rhombohedral La$_2$YScO$_6$ (space group R3) | HSE06 hybrid DFT (remark: doubtful) | electron band mass 0.66 m_0
monoclinic NaLiZnGeSe$_4$ (space group Pc) | DFT (PBEsol) | electron band mass 0.27 m_0
monoclinic RbLiI$_2$O$_6$ (space group Pm) | MS0 | electron band mass 0.77 m_0
trigonal RaPbTeO$_6$ (space group P312) | r2SCAN meta-GGA | electron band mass 0.42 m_0
monoclinic CdSn$_2$ZnO$_4$ (space group Pm) | DFT (PBEsol) | electron band mass 0.22 m_0
monoclinic SrN$_3$I (space group P2$_1$/m) | r2SCAN+D3(BJ) | electron band mass 1.04 m_0
Al5NP4 (space group Imm2) | r2SCAN meta-GGA | electron band mass 0.43 m_0
BaSrWMoO8 (space group I-4) | r2SCAN meta-GGA (remark: doubtful) | electron band mass 2.77 m_0
orthorhombic PbGeSi$_4$ (space group Imm2) | TASK | electron band mass 0.32 m_0
Ba3OSe2 (space group P-3m1) | DFT (PBEsol) | electron band mass 0.41 m_0
EuLiSF (space group P4/nmm) | r2SCAN meta-GGA | electron band mass 0.53 m_0
trigonal NaPbIrH$_6$ (space group P3m1) | r2SCAN meta-GGA | electron band mass 0.65 m_0
RbSr2O6At (space group R-3) | r2SCAN meta-GGA | electron band mass 0.73 m_0
trigonal RbSnSb (space group P3m1) | DFT (PBEsol) (remark: doubtful: the gap is so narrow that the bands may be inverted) | electron band mass 0.25 m_0
orthorhombic Ba$_4$TeSeH$_4$ (space group Cmmm) | r2SCAN meta-GGA | electron band mass 0.49 m_0
Au2BrI (space group P42cm) | DFT-LDA | electron band mass 0.49 m_0
triclinic Sr$_2$Ga$_2$Si$_2$PN$_5$ (space group P1) | HLE17 | electron band mass 0.38 m_0
tetragonal Mg$_2$KInS$_4$ (space group I-42m) | r2SCAN+D4 | electron band mass 0.28 m_0
BeZnCd2SeTe3 (space group Amm2) | AM05+U | electron band mass 0.11 m_0
monoclinic AlBiSe$_3$ (space group C2/m) | rVV10 | electron band mass 0.87 m_0
orthorhombic Cs$_2$Li$_2$ZrSe$_4$ (space group C222) | r2SCAN meta-GGA | electron band mass 1.08 m_0
monoclinic CoSr$_2$I$_6$ (space group C2/m) | r2SCAN+rVV10 | electron band mass 4.14 m_0
cubic ordered Mg$_{0.25}$Zn$_{0.75}$Se (space group P-43m) | GLLB-SC | electron band mass 0.15 m_0
tetragonal CsK$_2$Au$_3$ (space group P4/mmm) | TASK | electron band mass 0.31 m_0